Simulation summary

H2N2Ta (0001) (R-3m) was studied in vdW-DF-cx, where its WF equals 2.29 eV.
Within r2SCAN+rVV10, Nb2SiTe4 (P21/c) is found to have an atomic volume of 26.1 A^3/atom.
Within r2SCAN meta-GGA, B7AsO12 (P21/c) is found to have a calculated density of 2.24 g cm⁻³, an energy relative to competing phases of 24 meV atom⁻¹ and an E_coh of 6.37 eV atom⁻¹.
Within HSE06 hybrid DFT, BiCl2FS4W2 (P1) is found to have a calculated E_gap of 1.97 eV.